Pd8TeSe [C2, No. 5] by r2SCAN meta-GGA => mean interatomic distance between tellurium and its 12 nearest neighbouring atoms 2.848 Å, mean interatomic distance between selenium and its 12 nearest neighbouring atoms 2.869 Å